* clean Ir(111) surface, band of the torsion of CH3 bonded to N (4 modes per cell) at the reacting site after the step Hf(NMe2)4 → Hf(NMe2)3* + NMe2*, cell area 1.0 nm²: r2SCAN+rVV10 (remark: the product may have lower forms) relative contribution of the named vibration to the band 62 %
* Si–Si cleavage through H3PO4-assisted water attack on SiHF2-SiH3 (a molecular model of silicon) in aqueous solution, microsolvated by 3 extra waters, 1 mol/L etchant, associative route: r2SCAN-D4/SMD//B3LYP-D4 (remark: this method missed its lab check; the change with temperature is unreliable) log10(k_Eyring/s⁻¹) per bond at 80 °C with 1 mol/L etchant -1.9, log10(k_Eyring/s⁻¹) per bond at 160 °C with 1 mol/L etchant -1.1
* aqueous [Mn(H2PO4)(H2O)5]²⁺ ion, octahedral, quintet, ligand bound by 1 phosphoryl O, protonated at phosphoryl O ×2; ligand, in any protonation state: phosphate: B3LYP-D4/C-PCM with no outer waters Mn–phosphoryl O bond length 1.845 Å, r_min(Mn–O_water) 1.975 Å, largest Mn–Ow bond distance 2.200 Å
* net deposition reaction 5Ti(CH3)Cl3(g) + 11Si2H6(g) = Ti5Si3(s) + 15SiH3Cl(g) + 4SiH4(g) + 5CH4(g): ωB97M-V with measured sublimation enthalpies and rev-vdW-DF2's formation energy of the solid (remark: this method missed its lab check) enthalpy change of the reaction at 298 K -9.74 eV
* α-Al2O3 (space group R-3c), complex of an oxygen monovacancy and aluminum-site calcium (VO–CaAl), charge 0, spin 1/2, about C1 symmetry, nucleus: Al with 5 O at 1.80 to 1.97 Å, 2.91 Å from the atom with the most spin: DD-PBE0 on HSE06 geometries ²⁷Al CQ 3.79 MHz, Voronoi atomic spin population ρ 0.161 electrons
* H-terminated Si(100)-(2×1) with one H per dimer atom, reaction Si-H* + Cu(acac)2 → Si-Cu(acac)* + Hacac (ligand exchange on a hydrogen-ended surface), 1.18 nm² surface cell: r2SCAN+rVV10 (remark: crowded by its periodic images) d(H–O) at the TS (bond formed) 1.47 Å, d(Cu–Si) at the TS (bond formed) 2.39 Å, R(Si-H) in the transition-state geometry, bond broken 1.76 Å, TS bond length of the shorter of the two Cu–O bonds that are cleaved 1.96 Å, TS bond length of the longer of the two Cu–O bonds that are cleaved 2.78 Å, lower bound on the size of the imaginary frequency along the reaction coordinate at the TS 841 cm⁻¹
* tetragonal SrTiO3, titanium-site gold (AuTi), charge -3, atom: O with 1 Ti at 1.86 Å, 1 Au at 1.98 Å and 2 Sr at 2.36 to 2.45 Å, 2.0 Å from the defect: HSE06 ΔSCF on r2SCAN geometries (remark: such values missed their lab check) O 1s binding energy shift with respect to the corresponding site in the pristine bulk 0.05 eV, O 1s core-level binding energy shift relative to the average over O sites in the perfect crystal 0.05 eV
* Al vacancy near the interface of SiO2 on polar Al0.25Ga0.75N surfaces, 0.6 Å into the Al0.25Ga0.75N from interface 1, the metal face, (0001), of Al0.25Ga0.75N against SiO2, at a site bonded to 3 N + 1 O: HISS (remark: one site in one model; includes a wider rearrangement of the stack; the same calculation in HSE06 missed its lab check) +2/-1 trap level above the Al0.25Ga0.75N valence band edge 1.99 eV
* hexagonal La2O3, lanthanum-site vanadium, charge 0, spin 1, about C3v symmetry, nucleus: La with 7 O at 2.36 to 2.75 Å, 3.93 Å from the atom with the most spin, mean of 6 alike: PBEsol on HSE06 geometries (remark: hardly checked against measurements for such a metal; the isotropic part lacks core polarization) ¹³⁹La isotropic hyperfine coupling constant -2.70 MHz, axial component T of the ¹³⁹La A-tensor (A∥ = a_iso + 2T) -0.28 MHz
* the intermediate in the aqueous cleavage of the Si-Si bond of SiH2-SiH2 in the ring SiH2(SiH2)5 (a cluster model of amorphous silicon) by HF, 3 further explicit waters, etchant at 1 mol/L, associative path; at this point: adduct: ωB97M-V/SMD//B3LYP-D4 WBI of the Si–Si bond to the leaving group 0.96, net atomic charge of the silicon centre from intrinsic atomic orbitals 0.54 e, net atomic charge of the leaving Si from IAO population analysis 0.16 e, WBI(Si–F, new bond) 0.28
* decomposition of surface-bound CH3CH2OH to surface-bound CH2CH2OH and H on Ru(0001) with 2.0 coadsorbed CH2CHCHCH2 per nm², surface cell area 1.02 nm²: rev-vdW-DF2 (remark: this method missed its lab check on clean surfaces' barriers) transition-state energy relative to the adsorbed reactant 0.80 eV, activation energy of the reverse reaction from the separately adsorbed products 0.95 eV
* a bilayer of GaSe-type GaInSe2 (Se-In-Ga-Se from the bottom) on ZrSe2 with its upper layer shifted 1/6 of the cell's long diagonal from AbC CbbC stacking, sites lettered from the bottom, anions in capitals, strained to a common lattice, AbC AccA is at 1/3: r2SCAN+rVV10 (remark: not checked against measurements) energy relative to AbC AccA stacking 47.55 meV per unit cell, perpendicular distance between facing atomic planes of neighbouring layers 3.486 Å, potential step ΔV (upper minus lower vacuum) 360.1 mV
* zinc-blende GaP, complex of an interstitial hydrogen atom and phosphorus-site nitrogen (H_{i}–N_{P}), charge 0, spin 1/2, about C3v symmetry, nucleus: P with 4 Ga at 2.35 to 2.36 Å, 5.81 Å from the atom with the most spin, mean of 3 alike: DD-PBE0 on HSE06 geometries (remark: the isotropic part lacks core polarization) isotropic ³¹P hyperfine coupling constant 58.7 MHz, ³¹P anisotropic hyperfine coupling constant b (A∥ = a + 2b) 6.04 MHz
* short-circuited RuAl(110)/Hf0.5Zr0.5O2(001)/RuAl(110) capacitor with a ferroelectric Pca2_1 film, 8 cation planes thick, ordered alloy, CsCl-type RuAl strained to fit the film, abrupt single-domain model, polarization counted from cubic fluorite, with 1/2 O added and 1/2 H added for each outermost cation at its top interface, polarized toward the top interface: RPBE on r2SCAN+rVV10 geometries (remark: not checked against measurements) shift in the top-electrode electron injection barrier, referenced to the stoichiometric interface 0.18 eV
* Al at the coincidence interface of Ru(0001) with Ti(0001), substituting on the most compressed Ru site, one solute atom per 1.01 nm², matched at 16:13 surface cells, rotated by 13.9°, Ti strained by 2.2% and 2.2%: r²SCAN (remark: not checked against measurements; an idealized interface, with no sites tried inside the Ti) solute binding energy relative to a substitutional site in bulk Ru, negative if bound -0.15 eV
* gas-phase dissociative electron attachment e⁻ + GeMe3(dmp) → GeMe3 + dmp⁻, dmp: 3-dimethylaminopropyl: ωB97M-V//ωB97X-D3(BJ) (remark: not checked against measurements) thermochemical threshold at 0 K 3.30 eV
* a-InGaO (In:Ga = 3:1), O atom (of a hydroxyl; neighbours In at 2.13 Å (which has 6 O), Ga at 2.20 Å (5 O), In at 2.25 Å (6 O); H at 0.974 Å; 0.97 Å from the defect) at interstitial H (charge +1; as a hydroxyl; nearest metals Ga at 2.2 Å, In at 2.6 Å, In at 2.6 Å, In at 2.7 Å and In at 2.7 Å), 1 eV line broadening, absolute energy scale set by the measured peak of ZnO: r2SCAN with half a core hole (remark: not checked against measurements; a learned potential made the glass) O K-edge absorption cross section at the 1st of 5 peaks 1.17 Mb, X-ray absorption cross-section σ at the 2nd of 5 O K-edge peaks 0.84 Mb, maximum cross-section of the 3rd of 5 peaks in the O K-edge absorption spectrum 0.83 Mb, O K-edge absorption cross section at the 4th of 5 peaks 0.89 Mb, O K-edge absorption cross section at the 5th of 5 peaks 0.64 Mb
* layered hexagonal (held flat) AlN with O on 6.25% of the anion sites and compensating vacancies on 2.08% of the cation sites, clamped to the wurtzite phase's (0001) plane at -2% biaxial strain, Al47N45O3 cell: r2SCAN+rVV10 unit-cell volume per cation site 18.02 Å³, lattice constant ratio (c/a) 1.479, σin-plane, mean (+ tensile, − compressive) -49.1 GPa
* Ge interstitial in a-ZrO2, total charge +2, EF halfway between the band edges, sample mean over cells with the metal at each cell's lowest-energy site: PBEsol on r2SCAN geometries (remark: not checked against measurements; a learned potential made the glass) formation energy in the Ge-rich limit (bulk Ge reference) -0.08 eV, solution energy relative to a free Ge atom -4.23 eV
* the reaction SiH2I2* → SiH2I* + I* on Si-terminated tetragonal WSi2(112) precovered with 9.6 CO per nm², 1.24 nm² cell: RPBE//rev-vdW-DF2 (remark: the layer has a lower arrangement that the search missed; the barrier may be too high, as the path starts above the reactants' lowest state; the surface itself rearranges; counts from the reactant's rearranged layer; the top may be too high, as its layer is in a higher form than the reactant's; the search may have missed a lower arrangement of the layer; may include a further rebuilding of the surface; the layer is metastable; only an estimate, as no saddle converged; it binds differently on the clean surface) difference in gas-referenced transition-state energy between the covered and clean surfaces (covered − clean) 1.45 eV
* Pb2ZrTiO6 (space group R3m), interstitial nickel atom (Ni_{i}), using elemental reference phases for the atomic chemical potentials: HSE06 (remark: a lower state may be missing; a hybrid suits this metal reservoir poorly; not checked against measurements) defect formation energy E^f for a mid-gap Fermi level 0.46 eV
* amorphous In-Ga oxide (In:Ga = 1:5), Ga atom (bonded to 5 O; 3.70 Å from the defect) at an O vacancy (charge 0; the missing O was bonded to 1 In and 2 Ga; nearest metals Ga at 1.6 Å, Ga at 2.1 Å, In at 2.2 Å, Ga at 3.0 Å and Ga at 3.3 Å): LAK on r2SCAN geometries (remark: such values missed their lab check; a learned potential made the glass) ⁷¹Ga C_Q -9.6 MHz
* P-4m2 Si3Ge with 1.9×10²⁰ Bi atoms/cm³ occupying 1.56% of the Ge positions, chemically ordered alloy, periodic neutral impurities, r2SCAN lattice of the undoped host, spin-orbit coupling neglected: r²SCAN (remark: not checked against measurements) zone-folding-corrected Fermi velocity ratio vF(doped)/vF(undoped band) 0.99, Fermi-surface spectral weight of the unfolded band 86 %, fraction of the band's weight on bismuth at the Fermi surface 4.3 %, site-projected band weight at the Fermi surface (replaced atom, before doping) 0.6 %
* Mo2C (space group Pbcn), palladium diffusing by the vacancy mechanism, substituting for Mo, with an Mo vacancy partner, cell setting a < c < b: RPBE on r2SCAN geometries (remark: not checked against measurements) vacancy–solute binding energy, positive for attraction 0.43 eV
* B-doped GaN (P63mc, 2.78% of Ga sites substituted, 1.2×10²¹ cm⁻³), neutral dopants arranged periodically, fixed undoped r2SCAN cell, without spin-orbit interaction: LAK on r2SCAN geometries (remark: not checked against measurements) VBM shift upon doping, with host-core alignment 0.021 eV, spectral weight retained by the valence band edge 96 %, B character of the VBM 0.1 %, ΔEC on doping (host-core aligned) -0.045 eV, unfolded weight at the conduction band edge Ec 98 %, B-projected weight of the conduction-band edge 1.0 %
* amorphous In-Ga-Zn oxide (In:Ga:Zn = 1:4:1), O atom (of a hydroxyl; neighbours Ga at 1.91 Å (which has 5 O), In at 2.22 Å (5 O), Ga at 2.30 Å (5 O); H at 1.022 Å; 1.02 Å from the defect) at interstitial H (charge +1; as a hydroxyl; nearest metals Ga at 2.3 Å, In at 2.5 Å, In at 2.5 Å, Ga at 2.6 Å and Ga at 2.8 Å): HSE06 ΔSCF on r2SCAN geometries (remark: a learned potential made the glass; without the cell's charged background, about 0.2 eV higher per unit of positive charge) O 1s XPS binding energy shift vs. the mean over O atoms in the defect-free film 1.30 eV
* a-InGaO (In:Ga = 1:1), O atom (neighbours Ga at 1.96 Å (which has 5 O), In at 2.11 Å (6 O), In at 2.19 Å (6 O), In at 2.27 Å (5 O); 2.09 Å from the defect) at an O vacancy (charge 0; the missing O was bonded to 2 In and 2 Ga; nearest metals Ga at 1.3 Å, In at 1.9 Å, In at 2.2 Å, Ga at 2.6 Å and Ga at 3.6 Å), 1 eV line broadening, absolute energy scale set by the measured peak of ZnO: r2SCAN with a full core hole (remark: such values missed their lab check; a learned potential made the glass) X-ray absorption onset E_onset at the O K edge (0.25 Mb criterion) 531.35 eV, intensity-weighted mean energy of the O K-edge absorption (528–548 eV) 538.59 eV, oxygen K-edge absorption peak energy (1st of 3 peaks) 532.9 eV, O K-edge absorption peak energy (2nd of 3 peaks) 536.7 eV, hν at O K-edge XAS peak 3 of 3 542.0 eV
* cleavage of the Si–H bond in SiH(SiH3)F-H (Si cluster model) by aqueous HF2⁻, microsolvated by 3 extra waters, 1 mol/L etchant, associative route: ωB97M-V/C-PCM//B3LYP-D4 (remark: this method missed its lab check; the change with temperature is unreliable) log10(k_Eyring/s⁻¹) per bond at 80 °C with 1 mol/L etchant 3.3
* rock-salt MgO, oxygen-site carbon (CO): HSE06 (remark: an unsure finite-size correction; the carriers may be the host's own; a charge may not be stable; the host's gap may be too narrow) transition level ε(6+/4+) measured from the VBM 0.36 eV
* InAlP2 (space group P-4m2), Bi on Al's site: r2SCAN with HSE06 band edges zero-phonon energy for electron capture at a centre of charge +1 1.36 eV, Franck-Condon shift dFC for capture of an electron by a center of charge +1 0.20 eV, mean energy of the phonons coupled to electron capture by a center of charge +1 39 meV, lower bound on the electron–phonon coupling strength (Huang–Rhys S) for electron capture at defect charge +1 5.1, classical NMP barrier (e⁻ capture, initial charge state +1) 1.73 eV, luminescence band width at 300 K for capture of an electron by the defect with charge +1 0.26 eV
* aqueous reaction TiF3-OSi(OH)3 + HCl (Ti–O cleavage, Ti silicate cluster model), extra explicit H2O: 3, etchant: 1 mol/L, preassociated, pathway: metal binds incoming ligand first: r2SCAN-D4/SMD//B3LYP-D4 (remark: this method missed its lab check; the change with temperature is unreliable; rough, as its top isn't a saddle; the metal has fewer neighbors than in many solids, so may react far more easily than its film; the metal may hold too few waters; ωB97M-V's barriers on metals are below measured ones; forms with a further bridge, which can be much lower, were left out) log10 of the Eyring rate constant per bond (s⁻¹) at 80 °C and 1 M preassociated etchant 6.8
* zinc-blende SiGe (space group F-43m), complex of an interstitial fluorine atom and germanium-site boron (F_{i}–B_{Ge}), an ordered alloy, charge -1, spin 1/2, about Cs symmetry, nucleus: Ge with 4 Si at 2.40 to 2.41 Å, 3.25 Å from the atom with the most spin: HSE06 (remark: this charge is never the stable one; probably depends on the cell's size; the isotropic part lacks core polarization) principal HFCC A(⁷³Ge), smallest in magnitude -21.6 MHz, ⁷³Ge principal hyperfine coupling constant of intermediate magnitude -23.0 MHz, principal component of A(⁷³Ge) with the largest absolute value -23.3 MHz